Ba2MgO3(001) surface in C2/c, #15 (12.5 Å thick) was studied in r²SCAN, where its CBM depth below vacuum equals 1.1 eV.
The (100) surface of CsCdInP2 in C2/m (20.5 Å film) was studied in GGA-PBEsol, where its CBM depth below vacuum equals 3.0 eV.
Ag2GeIn2O6(110) surface in C2/m, #12 (9.4 Å thick) was studied in HSE06, where its CBM depth below vacuum equals 3.7 eV.
Within HISS, a sheet of InSe3 in P1 (1 layer) (remark: doubtful) is found to have a CBM depth below vacuum of 3.8 eV.